Computed values

Q: What does HISS give for fluorite-type nickel disilicide (remark: without LO-TO splitting)?
A: The highest-frequency Γ mode without LO–TO splitting is 347 cm⁻¹.

Q: What does PBEsol give for ordered Ga₀.₇₅Al₀.₂₅N (No. 121) (under biaxial strain of +1.2% in the (001) plane) (remark: without LO-TO splitting)?
A: The highest-frequency Γ mode without LO–TO splitting is 690 cm⁻¹.

Q: What does HSE06 give for Au₂Pd₃Zr (No. 65) (under biaxial strain of -1% in the (001) plane) (remark: without LO-TO splitting)?
A: The highest-frequency Γ mode without LO–TO splitting is 199 cm⁻¹.

Q: What does r²SCAN+D3(BJ) give for ordered NbOI₀.₅Br₁.₅ (No. 1) (remark: without LO-TO splitting)?
A: The highest-frequency Γ mode without LO–TO splitting is 503 cm⁻¹.

Task: estimate the PET-MAD-S 1.6 (machine-learned potential) result for BaNa₂S₂ (No. 164) (remark: without LO-TO splitting).
Answer: highest-frequency Γ mode without LO–TO splitting 232 cm⁻¹

Q: What does r2SCAN give for Ca4TeSeF4 (Cmmm) (+3% biaxial strain in the (001) plane) (remark: without LO-TO splitting)?
A: The highest-frequency Γ mode without LO–TO splitting is 377 cm⁻¹.

Q: What does r2SCAN give for Ca3AlN3 (P4/mmm) (+1% uniaxial strain along [001]) (remark: without LO-TO splitting)?
A: The highest-frequency Γ mode without LO–TO splitting is 976 cm⁻¹.

Q: What does PBEsol give for In₂B₄N₃P₃ (No. 21) (remark: without LO-TO splitting)?
A: The highest-frequency Γ mode without LO–TO splitting is 1015 cm⁻¹.

Q: What does PET-OMat-S (machine-learned potential) give for WPtSrO₆ (No. 149) (remark: without LO-TO splitting)?
A: The highest-frequency Γ mode without LO–TO splitting is 735 cm⁻¹.

Task: estimate the PET-MAD-S 1.6+D3(BJ) (machine-learned potential) result for rhodium(III) bromide (No. 12) (at a pressure of 1 GPa) (remark: without LO-TO splitting).
Answer: highest-frequency Γ mode without LO–TO splitting 250 cm⁻¹

Q: What does r2SCAN give for PtTiSi (No. 216) (remark: without LO-TO splitting)?
A: The highest-frequency Γ mode without LO–TO splitting is 295 cm⁻¹.

Q: What does SG4 give for LaPt3Al2 (P6/mmm) (+6.75% shear strain between [0001] and [11-20]) (remark: without LO-TO splitting)?
A: The highest-frequency Γ mode without LO–TO splitting is 399 cm⁻¹.